Calculated properties

r2SCAN meta-GGA run on Ge6 Nb2 Ta1 in C222 finished: electric field gradient V_zz at Ta = 4.78 ×10²¹ V/m², asymmetry parameter η of the Ta EFG tensor = 0.47, magnitude of the Ta quadrupole coupling constant = 366 MHz, highest-frequency Ta NQR line = 76.7 MHz, electric field gradient V_zz at Nb = 1.67 ×10²¹ V/m², asymmetry parameter η of the Nb EFG tensor = 0.18
r2SCAN meta-GGA run on N6 Ti4 Zr1 in Cmcm finished: electric field gradient V_zz at Zr = 14.4 ×10²¹ V/m², asymmetry parameter η of the Zr EFG tensor = 0.84, magnitude of the Zr quadrupole coupling constant = 61.4 MHz, highest-frequency Zr NQR line = 16.7 MHz
r2SCAN meta-GGA run on Cu1 Rh1 Sc1 Si2 in I-4m2 finished: electric field gradient V_zz at Sc = 0.56 ×10²¹ V/m², asymmetry parameter η of the Sc EFG tensor = 0.00, magnitude of the Sc quadrupole coupling constant = 2.99 MHz, highest-frequency Sc NQR line = 0.640 MHz, electric field gradient V_zz at Rh = -2.29 ×10²¹ V/m², asymmetry parameter η of the Rh EFG tensor = 0.00
r2SCAN+U run on ferrous fluoride (FeF2) in Pbcn finished: electric field gradient V_zz at Fe = 19.6 ×10²¹ V/m², asymmetry parameter η of the Fe EFG tensor = 0.11, electric field gradient V_zz at F = -6.59 ×10²¹ V/m², asymmetry parameter η of the F EFG tensor = 0.57
r2SCAN+rVV10 run on RhBi2 in C2/m finished: electric field gradient V_zz at Rh = -4.58 ×10²¹ V/m², asymmetry parameter η of the Rh EFG tensor = 0.70
r2SCAN meta-GGA run on Na2AgPbF6 in R3 finished: electric field gradient V_zz at Ag = -0.13 ×10²¹ V/m², asymmetry parameter η of the Ag EFG tensor = 0.00, electric field gradient V_zz at Pb = 2.71 ×10²¹ V/m², asymmetry parameter η of the Pb EFG tensor = 0.00
r2SCAN meta-GGA run on MgNiSi2 in Cmcm finished: electric field gradient V_zz at Mg = -1.77 ×10²¹ V/m², asymmetry parameter η of the Mg EFG tensor = 0.98, magnitude of the Mg quadrupole coupling constant = 8.50 MHz, highest-frequency Mg NQR line = 2.25 MHz, electric field gradient V_zz at Ni = -0.37 ×10²¹ V/m², asymmetry parameter η of the Ni EFG tensor = 0.52
r2SCAN meta-GGA run on Co1 Ga2 Mn1 in I4/mmm finished: electric field gradient V_zz at Mn = 5.15 ×10²¹ V/m², asymmetry parameter η of the Mn EFG tensor = 0.00, magnitude of the Mn quadrupole coupling constant = 41.1 MHz, highest-frequency Mn NQR line = 12.3 MHz, electric field gradient V_zz at Co = 7.68 ×10²¹ V/m², asymmetry parameter η of the Co EFG tensor = 0.00